{"compound": "GaInO₄Zn", "space_group": "#160", "system": "neutral oxygen vacancy (next to 1 Ga), biaxial ε_∥ = +0.8%, (0001) plane in the ordered lattice's basis, cell size 28 atoms, μ_i at pure-element values", "method": "r²SCAN", "formation energy [eV]": 4.86}
{"compound": "In3GaTeSe3", "space_group": "P3m1", "system": "Br substituting for Te, 1 in 4", "method": "revPBE+D3(BJ)", "remark": "doubtful: it includes the strain energy of another functional's geometry", "substitution energy [eV]": -0.39}